Formula & Functional & Remark & Result \\
\hline
HfSi (210) contact on polar orthorhombic ZrO2 (100) & r²SCAN+rVV10 with HSE06 band edges & this method failed a lab check: a barrier's change between two metals on one substrate & electron Schottky barrier 1.47 eV; hole Schottky barrier 4.03 eV \\
Gd2BiO2 (001) contact on SrZnF4 (001) & r²SCAN+rVV10 with HSE06 band edges & this method failed a lab check: a barrier's change between two metals on one substrate; 4f levels left out & electron Schottky barrier 2.09 eV; hole Schottky barrier 5.57 eV \\
Ag (100) contact on BaSrTi2O6 (110) [perovskite (100)] & r²SCAN+rVV10 with HSE06 band edges & this method failed a lab check: a barrier's change between two metals on one substrate & electron Schottky barrier 0.129 eV; hole Schottky barrier 3.18 eV \\
Y3Ge4 (001) contact on CaIn2P2 (0001) & r²SCAN+rVV10 with HSE06 band edges & this method failed a lab check: a barrier's change between two metals on one substrate & electron Schottky barrier 0.824 eV; hole Schottky barrier 0.317 eV \\
Sn (100) deposited on ZrO2 (110) (polar orthorhombic hafnia type) & r²SCAN+rVV10 with HSE06 band edges & - & electron Schottky barrier 1.78 eV \\
Ca2N/GaS monolayer junction & r²SCAN+rVV10 with HSE06 band edges & this method failed a lab check: a barrier's change between two contacts, against spectra & electron Schottky barrier 0.292 eV; hole Schottky barrier 2.98 eV \\
ErSi on Ga2AsP(001) & r²SCAN with HSE06 band edges & this method failed a lab check: a barrier's change between two contacts on one III–V crystal; this method failed a lab check: a barrier's change between two nitrides or other such compounds on Si or Ge; 4f levels left out & electron Schottky barrier 0.652 eV; hole Schottky barrier 1.16 eV \\
P21/c Pt5Se4(001) on I4/mmm Ca4As2O(001) & r²SCAN+rVV10 with HSE06 band edges & this method failed a lab check: a barrier's change between two metals on one substrate & electron Schottky barrier 1.29 eV; hole Schottky barrier 0.565 eV \\
Cu (111) contact on AgInTe2 (001), coincidence cell 3 & r²SCAN+rVV10 with HSE06 band edges & this method failed a lab check: a barrier's change between two metals on one substrate & electron Schottky barrier 0.540 eV; hole Schottky barrier 0.257 eV \\
Cmcm ZrSi2(010) on P63/mmc MoTe2(0001) & r²SCAN+rVV10 with HSE06 band edges & this method failed a lab check: a barrier's change between two metals on one substrate & electron Schottky barrier 0.270 eV; hole Schottky barrier 0.938 eV \\
Ag (111) deposited on B-type pentoxide-structured Nb2O5 (110) & r²SCAN+rVV10 with HSE06 band edges & - & electron Schottky barrier 1.24 eV \\
Rh (100) contact on ZnGa2O4 (100) & r²SCAN+rVV10 with HSE06 band edges & this method failed a lab check: a barrier's change between two metals on one substrate & electron Schottky barrier 0.976 eV; hole Schottky barrier 3.44 eV \\